{"compound": "Tl3Nb2Se4", "space_group": "R3m", "method": "r²SCAN+rVV10, harmonic", "lowest zone-center optical phonon frequency from r2SCAN (imaginary modes shown as negative) [1/cm]": 7, "highest zone-centre mode frequency from r²SCAN, neglecting LO–TO splitting [1/cm]": 316, "lowest cell-doubling phonon frequency (r2SCAN, negative if imaginary) [1/cm]": 1, "maximum phonon energy ħω_max (r²SCAN) [1/cm]": 317}
{"compound": "Mg2S2Cl3", "space_group": "P-1", "method": "r²SCAN+rVV10, harmonic", "lowest zone-center optical phonon frequency from r2SCAN (imaginary modes shown as negative) [1/cm]": 64, "highest zone-centre mode frequency from r²SCAN, neglecting LO–TO splitting [1/cm]": 502, "lowest cell-doubling phonon frequency (r2SCAN, negative if imaginary) [1/cm]": 12, "max. imag. phonon freq. (r2SCAN, listed as negative, 0 if none) [1/cm]": 0, "maximum phonon energy ħω_max (r²SCAN) [1/cm]": 503, "mean vibrational frequency from the r²SCAN functional [1/cm]": 214}
{"compound": "pyrochlore lanthanum stannate", "method": "r²SCAN, harmonic", "lowest zone-center optical phonon frequency from r2SCAN (imaginary modes shown as negative) [1/cm]": 68, "highest zone-centre mode frequency from r²SCAN, neglecting LO–TO splitting [1/cm]": 686, "lowest cell-doubling phonon frequency (r2SCAN, negative if imaginary) [1/cm]": 70, "max. imag. phonon freq. (r2SCAN, listed as negative, 0 if none) [1/cm]": 0, "maximum phonon energy ħω_max (r²SCAN) [1/cm]": 703, "mean vibrational frequency from the r²SCAN functional [1/cm]": 324}